First-principles data

an O vacancy near the interface of amorphous Al2O3 on amorphous InGaZn4O7, 3.9 Å into the amorphous Al2O3 from interface 2, at a site bonded to 4 Al
functional: HISS
remark: one site in one model; shallow levels aren't counted; a nearby site is lower; a lower state of another sort isn't counted; a lower structure may be missing
stable charge state across the a-InGaZn4O7 band gap: 2 e

Al on Zn's site with added H near the interface of amorphous HfO2 on amorphous InGaZn4O7, 6.8 Å into the amorphous InGaZn4O7 from interface 1
functional: r2SCAN
remark: one site in one model; shallow levels aren't counted
stable charge state across the a-InGaZn4O7 band gap: 2 e